Computed values

Compound, Space group, System, Theory, Result
Co3Zn2B2, "Cmmm, no. 65", lattice fixed to that of Co3Al2B2, MACE-MPA-0 (machine-learned potential), G_VRH 86.40 GPa; VRH-averaged elastic modulus E 228.6 GPa; ν_VRH 0.323; aggregate compressional wave velocity VP 6.405 km/s; transverse acoustic velocity vT in polycrystalline form 3.274 km/s; Debye temperature from elastic constants 512.3 K
RbCaLuF6, "P-6, no. 174", -, DFT-r2SCAN, G_VRH 37.34 GPa; VRH-averaged elastic modulus E 97.06 GPa; ν_VRH 0.300; aggregate compressional wave velocity VP 4.811 km/s; transverse acoustic velocity vT in polycrystalline form 2.573 km/s